DFT results

ordered Cd₀.₇₅Zn₀.₂₅S₀.₂₅Te₀.₇₅ (P3m1) was studied in r2SCAN, where its min. optical phonon freq. at Γ (imag. as negative) equals 25.10 cm-1, its Tr(κL)/3 at room temperature equals 4.195 W/(m·K), its basal-plane (⊥ c) lattice thermal conductivity at room temperature equals 4.588 W/(m·K), its c-axis phonon thermal conductivity κph at room temperature equals 3.410 W/(m·K) and its lattice thermal conductivity (κxx + κyy + κzz)/3 at room temperature with one isotope per element equals 4.265 W/(m·K).
NbMo₂SiC₄ (P3m1) was studied in PBEsol, where its min. optical phonon freq. at Γ (imag. as negative) equals 107.7 cm-1.
HfNiRhIn (F-43m) (on the lattice of HfRuRhIn) was studied in r2SCAN, where its min. optical phonon freq. at Γ (imag. as negative) equals 110.4 cm-1.
HfCl₃Br (Pmn2₁) was studied in HSE06+D3(BJ), where its min. optical phonon freq. at Γ (imag. as negative) equals 32.72 cm-1.
Ga8P7As (R3m) was studied in r2SCAN, where its min. optical phonon freq. at Γ (imag. as negative) equals 40.25 cm-1, its Tr(κL)/3 at room temperature equals 49.84 W/(m·K), its basal-plane (⊥ c) lattice thermal conductivity at room temperature equals 56.51 W/(m·K), its c-axis phonon thermal conductivity κph at room temperature equals 36.49 W/(m·K) and its lattice thermal conductivity (κxx + κyy + κzz)/3 at room temperature with one isotope per element equals 52.66 W/(m·K).
the yttrium aluminum phosphide YAlP₂ (P3m1) was studied in PBEsol, where its min. optical phonon freq. at Γ (imag. as negative) equals 51.71 cm-1, its ε∞ (isotropic average) equals 8.970 and its long-wavelength index of refraction (isotropic average) equals 2.995.
the silver calcium gallium telluride AgCa₂GaTe₄ (I4̄2m) was studied in r2SCAN, where its min. optical phonon freq. at Γ (imag. as negative) equals 29.35 cm-1.
Within PET-OMat-S (machine-learned potential), intermetallic MoRu₄Co (R3) (+0.8% isotropic strain within the (0001) plane) is found to have a min. optical phonon freq. at Γ (imag. as negative) of 145.6 cm-1.
the magnesium gold zinc selenide MgAuZn₂Se₄ (I4̄2m) (-1.2% isotropic strain within the (001) plane) was studied in r2SCAN, where its min. optical phonon freq. at Γ (imag. as negative) equals 34.44 cm-1.
the cadmium zinc selenide Cd₃Zn₄Se₇ (R3) was studied in Stillinger-Weber (force field), where its min. optical phonon freq. at Γ (imag. as negative) equals 84.11 cm-1.
the silver scandium indium telluride Ag₃ScIn₂Te₆ (C2) was studied in PBEsol, where its min. optical phonon freq. at Γ (imag. as negative) equals 26.11 cm-1.
Within PET-OMat-S (machine-learned potential), potassium tetrachlorozincate (K₂ZnCl₄) (I4/mmm) is found to have a min. optical phonon freq. at Γ (imag. as negative) of 48.11 cm-1.
GeSi7 (Cm) (-1.6% biaxial strain in the (001) plane) was studied in r2SCAN, where its min. optical phonon freq. at Γ (imag. as negative) equals 96.47 cm-1.
Within PBEsol, Ba2ZnO2Br2 (C2/m) is found to have a min. optical phonon freq. at Γ (imag. as negative) of 59.67 cm-1, an ε∞ (isotropic average) of 3.919 and a long-wavelength index of refraction (isotropic average) of 1.980.
Within MACE-MPA-0 (machine-learned potential), intermetallic Ba₁₀CaLa (I4/mmm) is found to have a min. optical phonon freq. at Γ (imag. as negative) of 27.77 cm-1.
KLaTi2O6 (P4/mmm) was studied in PBEsol, where its min. optical phonon freq. at Γ (imag. as negative) equals 21.98 cm-1.
Within r2SCAN, silver aluminum sulfide (AgAlS₂) (P3m1) is found to have a min. optical phonon freq. at Γ (imag. as negative) of 34.50 cm-1.
intermetallic Co₂NiAl (P4/mmm) (uniaxial strain ∥ [110]: -3%) was studied in LDA, where its min. optical phonon freq. at Γ (imag. as negative) equals 195.6 cm-1.
the hafnium palladium antimonide Hf₂PdSb₃ (P4̄m2) was studied in MACE-MPA-0 (machine-learned potential), where its min. optical phonon freq. at Γ (imag. as negative) equals 33.19 cm-1.
the lutetium copper oxide LuCuO₂ (P6₃/mmc) was studied in SevenNet-l3i5 (machine-learned potential), where its min. optical phonon freq. at Γ (imag. as negative) equals 27.53 cm-1.
Within PET-MAD-S 1.6 (machine-learned potential), zinc silicon arsenide (ZnSiAs₂) (R3m) is found to have a min. optical phonon freq. at Γ (imag. as negative) of 65.16 cm-1.
When unstrained Pb3O4 (minium, P42/mbc) is measured, the refractive index is 2.4 (at 589 nm). Within r2SCAN, Pb3O4 (Pbam) (-1.5% biaxial strain in the (100) plane) is found to have a min. optical phonon freq. at Γ (imag. as negative) of 31.46 cm-1, an ε∞ (isotropic average) of 5.947 and a long-wavelength index of refraction (isotropic average) of 2.439.
Within PBEsol, In₃Ga₃SbAs₅ (Pmm2) is found to have a min. optical phonon freq. at Γ (imag. as negative) of 42.22 cm-1.
Within HSE06, L12 NbRh₃ (-3% (111) biaxial strain, out-of-plane dimension fixed) is found to have a min. optical phonon freq. at Γ (imag. as negative) of 161.7 cm-1.